{"compound": "La3YO6", "space_group": "Ia-3", "system": "(110) surface", "method": "HSE06, as a correction to r²SCAN", "remark": "from the mean of two faces 0.8 eV apart", "IP_HSE06 [eV]": 5.07, "electron affinity χ calculated with HSE06 [eV]": 0.52}
{"compound": "Cu₂ZnSiTeS₃ (1-11)", "space_group": "P1", "method": "HSE06, as a correction to r²SCAN+rVV10", "IP_HSE06 [eV]": 6.01, "E_vac − E_CBM (HSE06, most stable face) [eV]": 3.58}
{"compound": "CaCrO₄ (100)", "space_group": "I4₁/amd", "method": "HSE06, as a correction to r²SCAN+rVV10", "IP_HSE06 [eV]": 8.59, "electron affinity χ calculated with HSE06 [eV]": 4.91}
{"compound": "Bi2MnSe4", "space_group": "C2/m", "system": "(001) surface", "method": "HSE06, as a correction to r²SCAN+rVV10", "IP_HSE06 [eV]": 5.14, "electron affinity χ calculated with HSE06 [eV]": 3.68}
{"compound": "Y5W2O12", "space_group": "C2/m", "system": "(11-2) surface", "method": "HSE06, as a correction to r²SCAN+U+rVV10", "remark": "the crystal distorts in a learned potential", "IP_HSE06 [eV]": 4.09, "E_vac − E_CBM (HSE06, most stable face) [eV]": 2.71}
{"compound": "BeTe", "space_group": "F-43m", "system": "(110) surface", "method": "HSE06, as a correction to r²SCAN+rVV10", "IP_HSE06 [eV]": 5.65, "electron affinity χ calculated with HSE06 [eV]": 2.98}
{"compound": "ordered Ga₁.₅Al₀.₅O₃ (12-32)", "space_group": "R-3", "method": "HSE06, as a correction to r²SCAN+rVV10", "IP_HSE06 [eV]": 7.92, "E_vac − E_CBM (HSE06, most stable face) [eV]": 3.06}
{"compound": "AlSiTe (11-20)", "space_group": "R-3m", "method": "HSE06, as a correction to r²SCAN+rVV10", "IP_HSE06 [eV]": 5.10, "electron affinity χ calculated with HSE06 [eV]": 3.82}
{"compound": "beta-GaS", "space_group": "P63/mmc", "system": "(0001) surface", "method": "HSE06, as a correction to r²SCAN+rVV10", "IP_HSE06 [eV]": 5.97, "electron affinity χ calculated with HSE06 [eV]": 3.79, "observed": "GaS (P63/mmc): ionisation energy 6.5 eV"}
{"compound": "zinc-blende AlSb (110)", "method": "HSE06, as a correction to r²SCAN+rVV10", "IP_HSE06 [eV]": 5.21, "electron affinity χ calculated with HSE06 [eV]": 3.45, "observed": "ionisation energy 5.22 eV (single crystal, (110) face, 2e+17 carriers per cm³, 300 K, p-type, photoemission threshold), electron affinity 3.65 eV (single crystal, (110) face, photoelectric threshold minus gap)"}
{"compound": "KAlO₂ (111)", "space_group": "Fd-3m", "system": "atoms: as cut", "method": "HSE06, as a correction to r²SCAN+rVV10", "IP_HSE06 [eV]": 6.24, "electron affinity χ calculated with HSE06 [eV]": 1.65}
{"compound": "Cd₄BeTe₅ (132)", "space_group": "I-4", "method": "HSE06, as a correction to r²SCAN+rVV10", "IP_HSE06 [eV]": 5.74, "electron affinity χ calculated with HSE06 [eV]": 3.76}
{"compound": "TbCrTeO6", "space_group": "P-31c", "system": "(10-12) surface", "method": "HSE06, as a correction to r²SCAN+rVV10", "remark": "about 0.9 eV less on a face of like energy; 4f levels left out", "IP_HSE06 [eV]": 7.60, "E_vac − E_CBM (HSE06, most stable face) [eV]": 3.14}
{"compound": "ordered Ga₀.₅Al₀.₅Sb (11-20)", "space_group": "R3m", "method": "HSE06, as a correction to r²SCAN+rVV10", "IP_HSE06 [eV]": 4.95, "E_vac − E_CBM (HSE06, most stable face) [eV]": 3.74}
{"compound": "chalcopyrite CuGaS2", "space_group": "I-42d", "system": "(110) surface, against: ZnS", "method": "HSE06, as a correction to r²SCAN+rVV10", "IP_HSE06 [eV]": 6.02, "electron affinity χ calculated with HSE06 [eV]": 3.69}
{"compound": "C2N2", "space_group": "Pbca", "system": "(001) surface", "method": "HSE06, as a correction to r²SCAN+rVV10", "remark": "about 0.5 eV more on a face of like energy", "IP_HSE06 [eV]": 9.54, "electron affinity χ calculated with HSE06 [eV]": 3.61}
{"compound": "Hg₂CdSe₂S (100)", "space_group": "Cmc2₁", "method": "HSE06, as a correction to r²SCAN+rVV10", "IP_HSE06 [eV]": 5.95, "E_vac − E_CBM (HSE06, most stable face) [eV]": 5.28}
{"compound": "calcite-type InBO₃ (10-14)", "space_group": "R-3c", "method": "HSE06, as a correction to r²SCAN+rVV10", "IP_HSE06 [eV]": 8.45, "electron affinity χ calculated with HSE06 [eV]": 3.66}
{"compound": "As2S3", "space_group": "P-1", "system": "(01-1) surface", "method": "HSE06, as a correction to r²SCAN+rVV10", "IP_HSE06 [eV]": 6.34, "electron affinity χ calculated with HSE06 [eV]": 4.54}
{"compound": "ordered Mg₀.₅Hg₀.₅Te (11-20)", "space_group": "R3m", "method": "HSE06, as a correction to r²SCAN+rVV10", "remark": "about 0.3 eV more on a face of like energy", "IP_HSE06 [eV]": 5.61, "E_vac − E_CBM (HSE06, most stable face) [eV]": 4.58}
{"compound": "TbZnPO", "space_group": "R-3m", "system": "(0001) surface", "method": "HSE06, as a correction to r²SCAN+rVV10", "remark": "4f levels left out", "IP_HSE06 [eV]": 4.52, "E_vac − E_CBM (HSE06, most stable face) [eV]": 2.46}
{"compound": "Sc3GaO6", "space_group": "R-3", "system": "(21-34) surface", "method": "HSE06, as a correction to r²SCAN", "IP_HSE06 [eV]": 7.08, "electron affinity χ calculated with HSE06 [eV]": 0.82}
{"compound": "PbTi₂O₆ (311)", "space_group": "Pbcn", "system": "against: TiO2", "method": "HSE06, as a correction to r²SCAN+rVV10", "remark": "about 0.6 eV less on a face of like energy", "IP_HSE06 [eV]": 8.55, "electron affinity χ calculated with HSE06 [eV]": 5.20}
{"compound": "Ag₂GeSeS₂ (100)", "space_group": "Cmc2₁", "method": "HSE06, as a correction to r²SCAN+rVV10", "IP_HSE06 [eV]": 6.00, "E_vac − E_CBM (HSE06, most stable face) [eV]": 4.41}